| crystal | case | functional | remark | binding energy per atom against isolated adatoms (positive if bound) [eV] | energy to detach one atom as an isolated adatom [eV] |
|---|---|---|---|---|---|
| a 5-atom Ir cluster on Si(111), with one CH3 on each top Si atom | lowest form found, unreacted with the surface | rev-vdW-DF2 | the same calculation in r2SCAN+rVV10 missed its lab check; may include a change of the surface itself; an atom lies within the surface; a much lower form counts as reacted only by a slightly stretched bond; includes the cost of raising sunken adatoms to the surface; rests on an intact structure that is metastable against reacting with the surface | -1.55 | -0.81 |
| adsorbed In5 cluster on an α-cristobalite SiO2(101) slab with areal densities of 2.4 nm⁻² for OSi(CH3)3 and 2.4 nm⁻² for OH | most stable structure located, not reacted with the substrate | DFT-PBEsol | the same calculation in r2SCAN+rVV10 missed its lab check; an atom lies within the surface; may include a change of the surface itself; includes the cost of raising sunken adatoms to the surface; rests on an intact structure that is metastable against reacting with the surface | 1.05 | 1.54 |